## ordered NbS0.5Se1.5 (No. 156), As dopant on a S site, 1 in every 4 substituted
optB88-vdW results
remark: doubtful: it includes the strain energy of another functional's geometry
ΔE_sub: 2.02 eV

## dipotassium selenide (No. 139), Cl dopant on a Se site, doped at 1 in 8, biaxially strained by +1.5% in the (001) plane
r2SCAN+D3(BJ) results
remark: doubtful: it includes the strain energy of another functional's geometry
ΔE_sub: 0.27 eV

## Ni2B (I4/mcm), O substituting for B, 1 in 8
PBEsol results
ΔE_sub: 1.74 eV

## ordered Sn0.25Ge0.625Si0.125 (No. 156), As dopant on a Sn site (next to 3 Ge and 1 Si), 1 in every 8 substituted
PET-OMat-S (machine-learned potential) results
ΔE_sub: 0.02 eV

## SnSi3 (R-3m), Al substituting for Sn, 1 in 8
r2SCAN results
ΔE_sub: -0.13 eV

## Li2NbBiO6 (R3), W substituting for Bi, 1 in 4
PBEsol results
remark: doubtful
ΔE_sub: -5.85 eV

## Ti2Zr (No. 187), Ta dopant on a Zr site, 1 in every 12 substituted
r2SCAN results
ΔE_sub: 0.17 eV

## Zr2N (No. 136), Sn dopant on a Zr site, 1 in every 16 substituted
PBE results
ΔE_sub: 2.96 eV

## LiPd2Sn (Fm-3m), Co substituting for Pd, 1 in 16
r2SCAN results
ΔE_sub: 1.25 eV

## ordered Sn0.25Si0.75O2 (No. 12), Ge dopant on a Si site (site 1 of 2), 1 in every 9 substituted
MACE-MPA-0 (machine-learned potential) results
ΔE_sub: 2.95 eV

## Al4Cu2CoIr (No. 35), Pd dopant on a Cu site, 1 in every 8 substituted
PBEsol results
ΔE_sub: -1.08 eV

## MgZn2O3 (R3), In substituting for Zn (site 2 of 2), 1 in 8
MACE-MPA-0+D3(BJ) (machine-learned potential) results
ΔE_sub: 0.90 eV

## ordered Si0.5Ge0.5 (No. 156), C dopant on a Ge site (site 3 of 6), 1 in every 18 substituted
LDA results
ΔE_sub: 1.26 eV

## NaTiO2 (R3m), Zr substituting for Ti, 1 in 7
r2SCAN+rVV10 results
ΔE_sub: -0.07 eV

## TaScN2 (No. 194), C dopant on a N site, 1 in every 16 substituted
MACE-MPA-0 (machine-learned potential) results
ΔE_sub: 2.34 eV

## Sn2SiGe3 (P3m1), In substituting for Sn (next to 3 Ge and 1 Si), 1 in 8
LDA results
ΔE_sub: 0.40 eV

## ordered Sc0.6In0.4N (No. 166), Cd dopant on an In site, 1 in every 6 substituted
LDA results
ΔE_sub: 1.63 eV

## GaIn2P2As (No. 156), Cd dopant on an In site (site 4 of 4), 1 in every 12 substituted
PET-OMat-S (machine-learned potential) results
ΔE_sub: 0.70 eV

## CaLiSb (No. 129), Bi dopant on a Sb site, +1% biaxial strain in the (001) plane (indexed on the ordered cell), 1 in 8
r2SCAN+D4 results
remark: doubtful: it includes the strain energy of another functional's geometry
ΔE_sub: 0.49 eV

## AlGaO3 (No. 148), Sn dopant on an Al site, 1 in every 8 substituted
PBE results
ΔE_sub: 6.18 eV

## beta-trisilicon tetranitride, C dopant on a N site (site 2 of 2), 1 in every 16 substituted
r2SCAN results
remark: doubtful
ΔE_sub: 3.65 eV

## chromium disilicide (No. 139), Re dopant on a Cr site, 1 in every 9 substituted
SevenNet-l3i5 (machine-learned potential) results
ΔE_sub: 0.81 eV

## ZnSr2N2 (No. 139), Ag dopant on a Zn site, 1 in every 5 substituted
PBEsol results
ΔE_sub: 1.39 eV

## ordered Zr0.5Ti0.5C (No. 166), Y dopant on a Zr site, 1 in every 7 substituted
PBE results
ΔE_sub: 2.05 eV

## AlScMgO4 (No. 160), Cd dopant on an Al site, 1 in every 4 substituted
r2SCAN results
remark: doubtful: it includes the strain energy of another functional's geometry
ΔE_sub: 7.32 eV

## ReMo3S8 (No. 25), As dopant on a S site (site 4 of 4), 1 in every 16 substituted
MACE-MPA-0 (machine-learned potential) results
remark: doubtful: it includes the strain energy of another functional's geometry
ΔE_sub: 1.83 eV

## Pb3SnS4 (P4/mmm), Tl substituting for Sn, 1 in 4
r2SCAN results
ΔE_sub: -0.04 eV

## rhombohedral perovskite lanthanum aluminium oxide, Ge dopant on an Al site, 1 in every 8 substituted
PBE results
remark: doubtful: it includes the strain energy of another functional's geometry
ΔE_sub: 6.85 eV

## titanium disulphide, I dopant on a S site in a sheet, 1 in every 24 substituted
PET-MAD-S 1.6 (machine-learned potential) results
ΔE_sub: 0.00 eV

## montroydite (HgO) (Pnma), F substituting for O, 1 in 16
LDA results
remark: doubtful: it includes the strain energy of another functional's geometry
ΔE_sub: -0.79 eV

## ZnCu2GeTe4 (No. 82), Al dopant on a Zn site, 1 in every 5 substituted
rev-vdW-DF2 results
remark: doubtful
ΔE_sub: 0.05 eV

## ordered In0.5Ga0.5S0.25Se0.75 (No. 156), Pb dopant on a Ga site (next to 1 In and 3 Se), +1% biaxial strain in the (0001) plane (indexed on the ordered cell), 1 in 8
PET-OMat-S+D3(BJ) (machine-learned potential) results
ΔE_sub: 1.17 eV